Calculations on a dangling bond on an N atom bonded to two Ga and one Al, near Si3N4/polar-Al0.25Ga0.75N interfaces (0.9 Å into the Al0.25Ga0.75N from interface 2, the N face, (000-1), of Al0.25Ga0.75N against Si3N4, total charge 0, reaction: N• + H2 → N-H + H) with r²SCAN + harmonic transition-state theory (remark: one path at one site in one model; the released atom ends up bonded, not free; only H's modes are counted; no tunnelling; not checked against measurements) yield a H/D KIE for the forward step at 125 °C of 2.8, a H/D KIE for the forward step at 400 °C of 2.2, a hydrogen-to-deuterium isotope effect on the backward reaction rate at 125 °C of 4.3 and a hydrogen-to-deuterium isotope effect on the backward reaction rate at 400 °C of 2.3.